{"formula": "WRhNi₂", "sg": "I4/mmm", "case": "-1.5% biaxial strain in the (100) plane", "xc": "HSE", "calculated band gap [eV]": 0.00}
{"formula": "ordered PbSe₀.₅S₁.₅", "sg": "Cmmm", "xc": "HSE", "calculated band gap [eV]": 0.38}
{"formula": "HfMn₂P₂", "sg": "I4/mmm", "xc": "HSEsol", "calculated band gap [eV]": 0.00}
{"formula": "C₆HI₂N₃O₆", "sg": "C2", "xc": "HSE06+D3(BJ)", "calculated band gap [eV]": 2.73}
{"formula": "Ca₃N₂", "sg": "P6₃/mmc", "xc": "DSH", "calculated band gap [eV]": 1.89, "observed": "Ca3N2 (α, anti-bixbyite, Ia-3): band gap = 1.55 eV"}
{"formula": "Al3SiCP2N", "sg": "P1", "xc": "GGA-PBEsol", "calculated band gap [eV]": 0.00}
{"formula": "LaRuCrSi₂", "sg": "I4̄m2", "xc": "TPSS", "calculated band gap [eV]": 0.00}
{"formula": "Ag2HgSnS2Se2", "sg": "P1", "case": "P1 order with 67% unlike pairs", "xc": "r²SCAN", "remark": "doubtful: the gap is so narrow that the bands may be crossed or inverted", "calculated band gap [eV]": 0.05}